Computed values

formula, symmetry, system, method, remark, result
CuNi₂AuN, P4/mmm, -, DFT (r2SCAN), -, "electronic DOS in a window of about ±0.2 eV centered on the Fermi energy 0.475 states/eV per atom; Drude plasma energy ħω_p averaged over directions 3.615 eV; ħω_p,ab 4.067 eV; unscreened plasma frequency along c 2.473 eV; product of resistivity and electron mean free path, averaged over directions 13.60 10⁻¹⁶ Ω m²; ρ0λ within the basal plane 11.07 10⁻¹⁶ Ω m²"
NbMo₂, Cmcm, -, OFR2, -, electronic DOS in a window of about ±0.2 eV centered on the Fermi energy 0.509 states/eV per atom
AgCuSb2, Amm2, -, MS-PBEl, -, electronic DOS in a window of about ±0.2 eV centered on the Fermi energy 0.376 states/eV per atom; avg. Fermi velocity vF 7.369 10⁵ m/s
CaAl₂Sb₂, R3̄m, at the lattice parameters of CaAl₂As₂, optB88-vdW, -, electronic DOS in a window of about ±0.2 eV centered on the Fermi energy 0.044 states/eV per atom
Sc₂TiSnN, P4/mmm, -, hybrid DFT (HSE06), "doubtful: a missing or small moment may come from starting with too little spin, or none", electronic DOS in a window of about ±0.2 eV centered on the Fermi energy 0.721 states/eV per atom
Na2NiZnO4, P2/m, -1.2% uniaxial strain along [100], DFT (PBEsol), -, electronic DOS in a window of about ±0.2 eV centered on the Fermi energy 0.387 states/eV per atom; strain energy Es 0.896 meV per atom; stress along the uniaxial loading direction (positive for tension) -2.268 GPa
ReVB2, Amm2, -, DFT (PBEsol), -, electronic DOS in a window of about ±0.2 eV centered on the Fermi energy 0.498 states/eV per atom; avg. Fermi velocity vF 4.781 10⁵ m/s; polycrystalline shear modulus in the Voigt-Reuss-Hill approximation 215.3 GPa; isotropic Young's modulus in the Voigt–Reuss–Hill (VRH) scheme 533.6 GPa; Poisson's ratio (Voigt–Reuss–Hill average) 0.239; isotropic aggregate VP 7.375 km s⁻¹
TaZrMo₂P₄, Pmm2, at the lattice parameters of TaNbMo₂P₄, DFT (LDA), -, electronic DOS in a window of about ±0.2 eV centered on the Fermi energy 0.328 states/eV per atom
SrRhSb, P6₃/mmc, -, hybrid DFT (HSE06), -, electronic DOS in a window of about ±0.2 eV centered on the Fermi energy 0.827 states/eV per atom
NbTaMo4, P3m1, -, optB86b-vdW, -, electronic DOS in a window of about ±0.2 eV centered on the Fermi energy 0.497 states/eV per atom
Zr₃Pt, Pm3̄n, -, DFT (r2SCAN), "doubtful: the average over energy may be far from the value at the Fermi level itself, and can even change the other way", electronic DOS in a window of about ±0.2 eV centered on the Fermi energy 1.092 states/eV per atom
WZrS₂Se₂, P3m1, -, hybrid DFT (HSE06), -, electronic DOS in a window of about ±0.2 eV centered on the Fermi energy 0.194 states/eV per atom